Sr4AlNbO8 (P21/c): calculated and measured properties

Static dielectric constant: calculated: r²SCAN 28.7 | expt.: 22 (ceramic, microwave frequency)